Calculated properties

Task: estimate the r2SCAN result for As1 Pt2 Te1 (P-6m2).
Answer: average volume per atom 19.9 A^3/atom

Q: What does r2SCAN give for Co1 Hf1 Li1 Sn1 (F-43m)?
A: The average volume per atom is 15.1 A^3/atom.